Calculated properties

Crystal & System & Theory & Remark & Energy change of the surface reaction, each species adsorbed on its own [eV] \\
\hline
AlClI(ads) → AlI(ads) + Cl(ads) on Al/Cu-terminated θ-CuAl2(101) & - & optB88-vdW//rev-vdW-DF2 & this method puts whole depositions too far uphill & 0.05 \\
the reaction NH3* → NH2* + H* on Ru(0001) precovered with 3.1 Me-amd per nm² & 1.59 nm² cell, Me-amd: N,N'-dimethylacetamidinate & rev-vdW-DF2 & not checked against measurements & -0.46 \\
the reaction RuH* → Ru* + H* on Al/Ru-terminated RuAl(110) & - & r2SCAN+rVV10//rev-vdW-DF2 & this method puts whole depositions too far uphill; the slab's lower magnetic state isn't used & -0.40 \\
SiClF* → SiCl* + F* on Co/Si-terminated CoSi2(110) & - & RPBE//rev-vdW-DF2 & not checked against measurements & -0.28 \\